Calculated properties

K3NpS4 (P2/c) by r2SCAN+rVV10 → sizes of spin moments (with spin-orbit coupling, Np) 2.21 μB, sizes of spin moments (with spin-orbit coupling, S) 0.12 μB
Na2LiAsBr6 (R3) by r2SCAN+rVV10 → electrons per atom (filled shells, As 4s) 2.0, band centre from the valence band top (filled shells, As 4s) -9.18 eV, electrons per atom (filled shells, As 4p) 2.4, electrons per atom (filled shells, Br 4p) 5.5, band centre from the valence band top (filled shells, Br 4p) -1.51 eV
tantalum platinum telluride TaPtTe₅ (Cmcm) by r2SCAN+rVV10 → interband ε2 (3 eV) 11, interband ε2 (5 eV) 8.9
V-Ni-Pd compound VNi₄Pd₃ (I4/mmm) by DFT-r2SCAN → mean Bader basin volume (V) 9.5 Å³, mean Bader basin volume (Ni) 11.2 Å³, mean Bader basin volume (Pd) 15.0 Å³